DFT results

When Os1 Pd4 Ru2 (space group C2/m, no. 12) is calculated with HSE06, the formation energy is 0.18 eV/atom. We ran r2SCAN on Cu1 Ga1 Hf4 (space group P4/mcc, no. 124) and found that its formation energy is -0.26 eV/atom. We ran r2SCAN on Co2 Ga3 Ti1 (space group Cmcm, no. 63) and found that its formation energy is -0.23 eV/atom. When Ir1 Ni3 Zr2 (space group R-3m, no. 166) is calculated with r2SCAN, the formation energy is -0.57 eV/atom. When Ni1 Pd1 Ta1 Te3 (space group P21/m, no. 11) is calculated with r2SCAN (remark: doubtful: it includes the strain energy of another functional's geometry), the formation energy is -0.42 eV/atom. When Ca2 F1 P1 (space group Pmmn, no. 59) is calculated with PBEsol+D3(BJ) (remark: doubtful: it includes the strain energy of another functional's geometry), the formation energy is -2.22 eV/atom. When Co2 Ge2 Pd1 (space group P4/mbm, no. 127) is calculated with PBEsol, the formation energy is -0.29 eV/atom. When Al2 In1 N4 Y1 (space group P2/m, no. 10) is calculated with WC, the formation energy is -1.15 eV/atom.